{"formula": "I4122 CdAs2(100) on Pn-3m SiC2N4(111)", "xc": "r2SCAN+rVV10", "minimum distance across the interface d_min [angstrom]": 2.13}